At the r2SCAN on HSE06 geometries level, Ru on Ga's site in wurtzite GaN [P63mc] (charge 0, spin 1/2, about Cs symmetry, nucleus: Ga with 4 N at 1.94 to 1.95 Å, 3.24 Å from the atom with the most spin, mean of 2 alike) (remark: the isotropic part lacks core polarization; in a test radical the isotropic part was over 25% off the all-electron value) shows an A<sub>iso</sub>(⁶⁹Ga) of 70.9 MHz and a dipolar hyperfine coupling T(⁶⁹Ga) (A∥ = A<sub>iso</sub> + 2T) of 2.56 MHz.